| Compound | Symmetry | System | Method | Remark | Work function Φ [eV] |
|---|---|---|---|---|---|
| (100)-oriented LuPd2Si surface | Pnma, no. 62 | slab thickness = 10.7 Å | DFT (PBEsol) | - | 4.6 |
| (100)-oriented Y5SnSe4 surface | I4/m, no. 87 | slab thickness = 18.3 Å | DFT (PBEsol) | - | 3.0 |
| (11-20)-oriented BaSrPt2Ga2 surface | P-3m1, no. 164 | slab thickness = 8.7 Å | DFT (r2SCAN) | - | 3.2 |
| Fe3Ge | Pm-3m | (311) surface, 6.5 Å film | DFT (PBEsol) | - | 4.5 |
| Ru4Ir4Ni | I4/mmm | (100) surface, 8.0 Å film | HSE12s | - | 4.4 |
| (10-11)-oriented Au2Sn3 surface | R-3c, no. 167 | slab thickness = 11.7 Å | DFT (r2SCAN) | - | 4.5 |
| Ca3Ni4In4 | - | (001) film, about 8 Å thick (on the ordered crystal's own axes), with Ga for the outermost In | HISS | doubtful | 4.0 |
| SrZnSn2 | P21/m | (010) surface, 11.3 Å film | hybrid DFT (HSE06) | - | 3.9 |
| (100)-oriented MgIrP surface | Pnma, no. 62 | slab thickness = 12.7 Å | r2SCAN+SOC | - | 4.5 |
| BaMg | P4/mmm | (110) surface, 12.2 Å film | rev-vdW-DF2 | - | 2.7 |
| (100)-oriented SrPd2Sb surface | Pnma, no. 62 | slab thickness = 3.9 Å | hybrid DFT (HSE06) | - | 3.3 |
| Ca3RhIn3Ge2 | - | (10-10) slab, ~13 Å thick, indexed on the ordered crystal's axes, outermost Ca replaced by Ba | DFT-LDA | - | 1.9 |
| (100)-oriented Zr2Sb surface | I4/mmm, no. 139 | slab thickness = 4.1 Å | r2SCAN+SOC | - | 3.6 |
| (110)-oriented V5Mo4 surface | I4/mmm, no. 139 | slab thickness = 19.3 Å | DFT (PBEsol) | - | 4.8 |
| (11-20)-oriented Pt2Pd7 surface | P-31m, no. 162 | slab thickness = 9.5 Å | hybrid DFT (HSE06) | - | 5.1 |
| (100)-oriented W2RuPt surface | I4/mmm, no. 139 | slab thickness = 5.8 Å | BEEF-vdW | - | 4.9 |
| (10-10)-oriented Hf3Zr3GaBi2 surface | P-62m, no. 189 | slab thickness = 13.2 Å | DFT (r2SCAN) | - | 3.6 |
| LaHg2 | - | (11-20) slab, ~8 Å thick, outermost Hg replaced by Ga | DFT (r2SCAN) | - | 3.8 |
| EuAu2Ge2 | I4/mmm | (100) surface, 8.8 Å film | DFT (r2SCAN) | - | 4.2 |
| (100)-oriented HfGe2 surface | Cmcm, no. 63 | slab thickness = 5.7 Å | DFT (PBEsol) | doubtful: the cell's symmetry or starting geometry may have kept it from a lower structure | 4.5 |
| (100)-oriented SrAu2Zn2 surface | P4/nmm, no. 129 | slab thickness = 6.8 Å | DFT (PBEsol) | - | 3.7 |
| VMo | - | (001) slab, approx. thickness: 12 Å, orientation: {100} (parent cubic basis) | PBEsol+SOC | - | 4.1 |
| (010)-oriented Ba2Mg2Ga surface | C2/c, no. 15 | slab thickness = 11.1 Å | hybrid DFT (HSE06) | - | 3.0 |
| (11-20)-oriented PtPd3 surface | P-6m2, no. 187 | slab thickness = 5.5 Å | r2SCAN+D3(BJ)+SOC | - | 5.2 |